Calculated properties

[PBEsol on HSE06 geometries] HfO2 on In3GaZn2O8 (both amorphous), O vacancy with added H (charge +3; 0.3 Å into the amorphous HfO2 from the interface; nearest its centre are H at 0.0 Å, O at 1.0 Å and O at 1.9 Å) in a stack (remark: atoms' shifts narrowly missed their lab check; one small model of the interface; includes a wider rearrangement of the stack; atoms move off their sites; the passivant doesn't stay bonded at the defect): initial-state contribution to the defect-induced In 3d binding-energy shift of an atom 3.2 Å from the defect's center = 0.49 eV, defect-induced ΔEB(O 1s) (initial state, one atom 3.4 Å from the defect center, lower of 2 distinct values there) = 0.41 eV, defect-induced initial-state O 1s binding-energy shift for one atom 3.4 Å from the defect center (higher-valued of 2 site types at that distance) = 0.68 eV, initial-state contribution to the defect-induced O 1s binding-energy shift of an atom 3.5 Å from the defect's center = 0.50 eV